{"compound": "orthorhombic Hg3Pb3Y2", "space_group": "Pmmm", "method": "DFT-r2SCAN", "total magnetic moment per atom [Bohr magnetons per atom]": 0.00}
{"compound": "hexagonal Sn2Sr", "space_group": "P63/mmc", "method": "isotropic Eliashberg theory in PBEsol", "superconducting critical temperature T_c from the isotropic Eliashberg equations [K]": 0.6}
{"compound": "orthorhombic Cs2F4Sn", "space_group": "Fmm2", "method": "DFT-r2SCAN", "average volume per atom [Å³/atom]": 25.2}
{"compound": "thiospinel CuRh2S4", "method": "DFT-r2SCAN", "300 K resistivity of 8-nm-wide square nanowires calculated with the r²SCAN functional [micro-ohm cm]": 226.9}